Computed values

bare Ru(0001) slab, reaction Ta(NMe2)5 → C10H29N5Ta* + H* (by C-H scission; Ta(NMe2)5 = pentakis(dimethylamido)tantalum) at a full inhibitor layer of acetic acid (bound by AcOH → C2H3O2* + ½ H2; 7.6 per nm²), less one molecule per cell,, supercell area of 1.57 nm²
functional: r2SCAN+rVV10
transition-state Bader charge of the reacting Ru atom: 0.04 e
transition-state Bader charge of the reacting C atom: 0.53 e
transition-state Bader charge of the reacting H atom: -0.18 e